First-principles data

| crystal | space group | case | theory | remark | result |
|---|---|---|---|---|---|
| tetragonal zinc aluminum sulfide (ZnAl$_{2}$S$_{4}$) | I-4, No. 82 | aluminum-site germanium (site 1 of 2), 10% Ge | r2SCAN | - | net spin moment of the cell 0.999 μB; largest spin moment on one atom 0.190 μB |
| trigonal hafnium dioxide (HfO$_{2}$) | P-3m1, No. 164 | neutral hafnium self-interstitial, 27-atom cell | PBE | doubtful: the moment doesn't fit the electron count, so bands are partly filled on this k-mesh | net spin moment of the cell 1.193 μB; largest spin moment on one atom 0.093 μB |
| monoclinic Ge$_{4}$SSe$_{3}$ | Pm, No. 6 | germanium-site aluminum (site 3 of 4), 1 in 16 | r2SCAN+rVV10 | - | net spin moment of the cell 1 μB; largest spin moment on one atom 0.176 μB |
| CsCl | Cmmm | neutral Cl vacancy, under -3% of biaxial strain in the (110) plane, 32-atom cell | PBE | - | net spin moment of the cell 1.003 μB; largest spin moment on one atom 0.016 μB |
| orthorhombic Ba$_{2}$I$_{2}$O | Ibam, No. 72 | iodine-site selenium, 25% Se | PBEsol | - | net spin moment of the cell 1 μB; largest spin moment on one atom 0.294 μB |
| HfSiO4 | F-43m | Ag substituting for Si, 1 in 4 | PBE | - | net spin moment of the cell 1 μB; largest spin moment on one atom 0.229 μB |
| InAlAsP | P3m1 | Si substituting for As, 1 in 9 | r2SCAN | doubtful | net spin moment of the cell 0.243 μB; largest spin moment on one atom 0.023 μB |
| rhombohedral InN$_{5}$Sc$_{4}$ | R-3m, No. 166 | neutral nitrogen self-interstitial, 30-atom cell | PBEsol | doubtful: the moment doesn't fit the electron count, so bands are partly filled on this k-mesh | net spin moment of the cell 0.763 μB; largest spin moment on one atom 0.151 μB |
| hexagonal titania (TiO$_{2}$) | P6$_{4}$22, No. 181 | oxygen-site fluorine, 16.7% F | PBEsol+U | - | net spin moment of the cell 1 μB; largest spin moment on one atom 0.486 μB |
| triclinic CdNbO$_{7}$VZn | P1, No. 1 | cadmium-site aluminum, 1 in 4 | PBE | - | net spin moment of the cell 1 μB |
| cubic KNaSe | F-43m, No. 216 | selenium-site phosphorus, 1 in 8 | revPBE+D3(BJ) | - | net spin moment of the cell 1 μB; largest spin moment on one atom 0.317 μB |
| rock-salt yttrium mononitride | Fm-3m, No. 225 | neutral interstitial copper atom, 32-atom cell | PBE | doubtful | net spin moment of the cell 0.318 μB; largest spin moment on one atom 0.005 μB |
| trigonal Al$_{6}$AsP$_{5}$ | P3m1, No. 156 | neutral phosphorus monovacancy (site 2 of 5), 36-atom cell | PBE | doubtful | net spin moment of the cell 1 μB |
| rhombohedral C$_{2}$SiTi | R3m, No. 160 | carbon-site boron (next to 1 Si and 3 Ti), 1 in 14 | PBEsol | doubtful | net spin moment of the cell 1 μB |
| rhombohedral F$_{6}$NiPt | R-3, No. 148 | neutral platinum monovacancy, 32-atom cell | WC | - | net spin moment of the cell 6 μB; largest spin moment on one atom 1.578 μB |
| GeSi5N8 | Pm | In substituting for Si (site 4 of 5), 1 in 10 | HSE06 | doubtful: the k-mesh, or the interpolation on it, may be too coarse | net spin moment of the cell 0.500 μB |